DFT results

Task: estimate the r²SCAN result for an O atom (bonded to 1 In, 1 Ga and 2 Zn; 3.74 Å from the defect) at interstitial H (charge +1; as a hydroxyl; nearest metals Ga at 2.5 Å, In at 2.7 Å, In at 3.0 Å, In at 3.3 Å and Zn at 3.5 Å) in amorphous In-Ga-Zn-O (In:Ga:Zn = 2:1:1) (remark: such values missed their lab check; a learned potential made the glass).
Answer: ¹⁷O quadrupole coupling constant (C_Q) -2.30 MHz and asymmetry parameter η of the electric field gradient tensor 0.37

Q: What does r²SCAN give for 4H-SiC (space group P6₃mc) with 0.781% of the Si atoms replaced by Sb (3.8×10²⁰ cm⁻³) (periodic array of neutral dopants, site beside 4 C (hexagonal), at the undoped r2SCAN lattice, site symmetry 3m, no spin-orbit coupling) (remark: the same calculation in HSE06 missed its lab check; another form is close in energy, and other methods may prefer it)?
A: The calculated doped-minus-undoped band gap difference using the host-like band edges is -0.025 eV.

Task: estimate the rev-vdW-DF2 result for an antiparallel bilayer of GaS on H-MoTe2 in AbA AccA stacking (sites lettered from the bottom, anions in capitals, strained to a common lattice) (remark: not checked against measurements).
Answer: Δφ (electrostatic potential in vacuum, above minus below) 7.7 mV

Q: What does r²SCAN give for GaN (P63mc) (wurtzite structure, under a constant hydrostatic pressure of 8 GPa, in tension along [2-1-10], other stresses relaxed, stress and strain counted from the hydrostatic state)?
A: The lateral strain normal to both the tensile axis and [0001] at 15% elongation is -6.2 %, the lateral strain normal to both the tensile axis and [0001] at 17.5% elongation is -7.4 %, the lateral strain normal to both the tensile axis and [0001] at 20% elongation is -8.8 %, the lateral strain normal to both the tensile axis and [0001] at 22.5% elongation is -10.7 % and the lateral strain normal to both the tensile axis and [0001] at 23.8% elongation is -12.2 %.

Q: What does HSE06 ΔSCF on r²SCAN geometries give for substitutional zirconium on the silicon site (Zr_{Si}) in 4H-SiC (4H polytype, charge 0, on the Si site with 4 C at 1.88 to 1.89 Å, atom: Si with 4 C at 1.88 to 1.93 Å, 4.9 Å from the defect) (remark: such values missed their lab check; the frozen core may make Si's shifts 10 to 20% too large)?
A: The Si 2p XPS chemical shift vs. the equivalent site in the defect-free crystal is 0.15 eV and the ΔEB(Si 2p) relative to the perfect-crystal Si site average is 0.13 eV.

Q: What does r²SCAN give for an O atom (bonded to 3 Ga; 2.78 Å from the defect) at an O vacancy holding two H (charge +2; as one H on metal and a hydroxyl; the missing O was bonded to 4 Ga; nearest metals Ga at 1.8 Å, Ga at 2.0 Å, Ga at 2.2 Å, Ga at 2.2 Å and Ga at 3.3 Å) in amorphous InGaO_x (In/Ga = 1/2) (remark: not checked against measurements; a learned potential made the glass; without the cell's charged background, about 0.2 eV higher per unit of positive charge; with the core hole its sign may differ)?
A: The O 1s binding energy shift without final-state effects, relative to the O average in the defect-free film is -0.12 eV and the initial-state O 1s core-level binding energy shift relative to the same atom in the defect-free structure is 0.28 eV.

Task: estimate the r²SCAN result for an O atom (bonded to 4 Ga at 1.95 to 2.12 Å) in amorphous In-Ga-Zn-O (In:Ga:Zn = 1:4:1) (defect-free, quenched sample 2) (remark: such values missed their lab check; a learned potential made the glass).
Answer: ¹⁷O quadrupole coupling constant (C_Q) 3.14 MHz and asymmetry parameter η of the electric field gradient tensor 0.24

Task: estimate the RPBE on r²SCAN geometries result for substitutional Ir on the Nb site in amorphous NbN (mean over sites) (remark: not checked against measurements; a learned potential made the glass; some hops differ from the host atom's; some hops don't start from their lowest state; sites were chosen for an easy hop of the host's atom).
Answer: E_bind to an adjacent Nb vacancy (> 0 for attraction) -0.22 eV

Q: What does HSE06//r²SCAN+rVV10 give for the reaction O(surface) + 2 HF(g) → 2 F(surface) + H2O(g) on initially bare α-quartz SiO2(0001), closed by siloxane bridges, after replacing 1.4 O per nm² by 2 F each (1.44 nm² cell) (remark: not checked against measurements)?
A: The average reaction energy from zero to this coverage is -1.66 eV and the mean energy of reaction for raising the coverage from 0.7 per nm² to this value is -1.59 eV.

Q: What does r²SCAN+rVV10 give for a 3-atom Cu cluster on bare TiN(100) (unreacted with the surface) (remark: this method missed its lab check)?
A: The energy of the heaped or upright form less the flat-lying form is 0.15 eV.

Q: What does r²SCAN+rVV10 give for initially bare Si0.5Ge0.5(100), with buckled dimers (p(2×2)), after adsorbing 3.3 F per nm² (1.23 nm² cell) (remark: one random arrangement of the alloy; this method missed its lab check on level shifts)?
A: The energy of the highest occupied electronic state in the slab's upper half, with the vacuum level at zero is -5.92 eV and the lowest empty level of the top half of the slab, measured from vacuum is -5.37 eV.

Q: What does B3LYP-D4/C-PCM with no outer waters give for [AsO2(OH)]2- in aqueous media (trigonal pyramidal, singlet)?
A: The As–O distance (terminal oxo) is 1.741 Å and the bond length R(As–OH) is 1.961 Å.

Task: estimate the r²SCAN result for substitutional rhenium on the indium site (Re_{In}) in bixbyite In2O3 (in its lowest form at each charge) (remark: the supercell may bias an open shell's anisotropy; not checked against measurements).
Answer: rate of change of the formation energy with equibiaxial tensile strain in (001), charge +1, Fermi level at the top of the valence band 40 meV/%, strain derivative of the defect formation energy for uniaxial stress along [110] (tensile strain positive), charge state +1, EF at the VBM, minimum over defect orientations 12 meV/% and maximum strain derivative of the defect formation energy over orientations, uniaxial tension along [110], charge state +1, Fermi level at the VBM 15 meV/%

Task: estimate the r²SCAN result for an O atom (bonded to 4 Ga; to 3 Ga without the defect; 3.41 Å from the defect) at an O vacancy holding one H (charge -1; as H on metal; the missing O was bonded to 3 Ga; nearest metals Ga at 1.5 Å, Ga at 1.7 Å, Ga at 1.9 Å, Ga at 3.3 Å and Ga at 3.5 Å) in amorphous GaZnO_x (Ga/Zn = 5/1) (remark: such values missed their lab check; a learned potential made the glass; metals trap two of the electrons, and in HSE06 such forms are almost never as stable as charge +1).
Answer: ¹⁷O quadrupole coupling constant (C_Q) -1.70 MHz and asymmetry parameter η of the electric field gradient tensor 0.51

Q: What does ωB97M-V//ωB97X-D3(BJ) give for the gas-phase dissociative ionization e⁻ + Co(NH2)(chd) → Co(chd) + NH2⁺ + 2 e⁻ (chd: 1,3-cyclohexadiene) (remark: not checked against measurements; a ground state's spin is unsure)?
A: The thermodynamic energy threshold E_thr at 0 K is 14.72 eV.

Q: What does a collision-limit estimate on ωB97M-V//PBE0-D3(BJ) give for the gas-phase reaction La(nPr)3 → La(nPr)2 + nPr (remark: not checked against measurements)?
A: The upper limit of log10 k∞ (k∞ in s⁻¹) at 200 °C is -10.3, the upper limit of log10 k∞ (k∞ in s⁻¹) at 300 °C is -4.8 and the upper limit of log10 k∞ (k∞ in s⁻¹) at 400 °C is -0.9.

Task: estimate the HSE06 ΔSCF on r²SCAN+rVV10 geometries result for a Cl atom (bonded to 2 Zn of the surface) of reacted Cl2 (split into Cl (on Zn) and Cl (on O and Zn)) on bare amorphous InGaZnO4 (coverage 0.86 per nm²) (remark: not checked against measurements; one small patch, and a learned potential made the glass; other products may be lower).
Answer: Cl 2p3/2 core-level shift with respect to Cl bound to another Cl in gaseous Cl2 -2.86 eV

Q: What does GGA-PBEsol give for a (111) superlattice of rock-salt SrO and BaO (1 and 1 cation planes in turn, stress-free, space group R-3m, pseudocubic axes a ≤ b ≤ c) (remark: the same calculation in r2SCAN+rVV10 missed its lab check)?
A: The ω_soft (E ∥ a) is 144 cm^-1, the soft-mode frequency ωs in the b direction is 144 cm^-1, the soft-mode frequency along the c axis is 144 cm^-1, the relative weight of the soft mode in the phonon part of the permittivity (E ∥ a) is 0.30, the soft-mode share of the b-axis lattice permittivity is 0.30 and the soft-mode fraction of the ionic dielectric constant along c is 0.30.

Task: estimate the harmonic transition-state theory on optB88-vdW//rev-vdW-DF2 result for the reaction N2* → 2 N* on Si-terminated CoSi2(111) (remark: the same calculation in rev-vdW-DF2 missed its lab check on barriers; the surface itself rearranges; a much lower path may exist).
Answer: log10(kf/s⁻¹) at 200 °C -13.2, log10(kf/s⁻¹) at 300 °C -9.3, log10(kf/s⁻¹) at 400 °C -6.6, log10 kb (s⁻¹ per site, unit coverages) at 300 °C 2.3 and base-10 logarithm of the reactive sticking coefficient at 300 °C -21.4

Task: estimate the r²SCAN-D4//ωB97X-D3(BJ) result for the loss of F⁻ from RuF2 on gas-phase electron attachment to leave neutral RuF (remark: not checked against measurements).
Answer: thermodynamic energy threshold E_thr at 0 K 2.15 eV

Task: estimate the r²SCAN ΔSCF on r²SCAN+rVV10 geometries result for an N atom (in C2H6N; bonded to 2 C, and to 2 Ir of the surface) of the adsorbed product of the step Hf(NMe2)4 → Hf(NMe2)3* + NMe2* on bare Ir(111) (coverage 0.98 per nm²) (remark: its lab check passed, but had no case like this; the product may have lower forms).
Answer: N 1s BE (vs. EF, one-point calibration to experiment) 398.66 eV

Task: estimate the r²SCAN + Landauer transport result for the Cu-on-Mo substitutional defect at a C11b MoSi2 (112)/[1-10] symmetric tilt boundary (2.44 solute atoms per nm²) (remark: this method missed its lab check on pure metals' clean boundaries; the functionals differ widely on the added resistance; may not be converged; sensitive to the cell, as the crystal has few channels).
Answer: additional specific resistance due to the solute 5.9 fΩ m², specific resistance (resistance × area) 20.7 fΩ m², electron reflection coefficient R (mean) 72.9 % and ballistic Landauer conductance per unit area 0.03518 ×10¹⁵ S/m²

Q: What does ωB97M-V//ωB97X-D3(BJ) give for the gas-phase ion-pair formation e⁻ + InCl(OtBu) → In(OtBu)⁺ + Cl⁻ + e⁻ (remark: not checked against measurements)?
A: The thermodynamic energy threshold E_thr at 0 K is 6.63 eV.

Q: What does r²SCAN+rVV10 give for a surface O atom (bonded to 2 Zr, and to Hf of the adsorbate; level with the adsorbate-free surface's top heavy atom) beside the adsorbed product of the step Hf(NMe2)4 → Hf(NMe2)3* + NMe2* on pristine monoclinic ZrO2(-111) (coverage 0.75 per nm²) (remark: the product may have lower forms)?
A: The shortest O–Zr bond length is 2.07 Å, the O-Zr bond length (max) is 2.22 Å and the bond length between surface O and adsorbate Hf is 1.98 Å.